Computed values

crystal & space group & case & theory & nuclear quadrupole coupling constant (NQCC) of gallium-69 [MHz] & atomic spin population (Voronoi partitioning) [electrons] \\
\hline
InGaZnO4 & P2/m & Os on Ga's site, Ga and Zn ordered in rows, charge +3, spin 1, about Cs symmetry, nucleus: Ga with 4 O at 1.83 to 1.93 Å, 3.28 Å from the atom with the most spin & PBEsol on HSE06 geometries & 17.2 & 0.008 \\